Calculated properties

HSE06 hybrid DFT run on cubic Y2O3 (Ia-3), Al on Y's site next to Zr on Y's site, charge 0, spin 1/2, on the Y site with 6 O at a mean 2.28 Å and the Y site with 6 O at a mean 2.28 Å, about C1 symmetry, nucleus: Y with 6 O at 2.26 to 2.34 Å, 3.85 Å from the atom with the most spin (remark: hardly checked against measurements for such a metal; the orbital term is left out, and may be large; the isotropic part lacks core polarization) finished: ⁸⁹Y principal hyperfine coupling constant (smallest in magnitude) = -19.2 MHz, ⁸⁹Y hyperfine A-tensor eigenvalue of second-largest magnitude = -19.3 MHz, yttrium-89 principal hyperfine coupling of greatest magnitude = -22.2 MHz